First-principles data

| formula | space group | case | theory | computed minimum direct band gap [eV] | experiment |
|---|---|---|---|---|---|
| SrCO$_3$ (strontium carbonate) | R3m | - | DFT-r2SCAN | 5.299 | - |
| ordered InP$_{0.8}$As$_{0.2}$ | I$\bar{4}$m2 | - | DFT-HSE06 | 1.151 | - |
| RbCd$_4$P$_2$As | R$\bar{3}$m | +0.5% biaxial strain in the (0001) plane | DFT-HSE06 | 0.532 | - |
| ordered Sc$_{0.4}$In$_{0.4}$Al$_{0.2}$N | R3m | at 4 GPa | r2SCAN+D3(BJ)-ATM | 2.840 | - |
| BeS (beryllium sulphide) | P4$_2$/mnm | +3% biaxial strain in the (001) plane | DFT-HSE06 | 5.141 | - |
| SrO (strontia) | F$\bar{4}$3m | on the lattice of BaO | DFT-PBEsol | 2.640 | unstrained SrO (phase not stated): smallest direct gap 5.79 eV (2 K, at X) |
| GaPbIO6 | P312 | -0.5% biaxial strain in the (0001) plane | evGW0@r2SCAN | 4.787 | - |
| ordered In$_{0.4}$Al$_{0.6}$As$_{0.4}$Sb$_{0.6}$ | R3m | - | HSEsol | 0.321 | - |
| Na$_2$LiO$_3$ | Cm | - | DFT-HSE06 | 3.610 | - |
| SiBr$_3$ (disilicon hexabromide) | R$\bar{3}$ | - | r2SCAN+D3(BJ) | 4.690 | - |
| ordered Ga$_{0.4}$Al$_{0.6}$As$_{0.6}$Sb$_{0.4}$ | Imm2 | +3% biaxial strain in the (001) plane | DSH | 1.269 | - |
| HgNO$_2$ (mercury(I) nitrite) | P2$_1$/c | at 6 GPa | DD-RSH-CAM+SOC | 2.703 | - |